At the r2SCAN+D3(BJ) level, S substituting for Cl in BeCl2 [C2/c] (1 in 20) shows a substitution energy of 2.65 eV.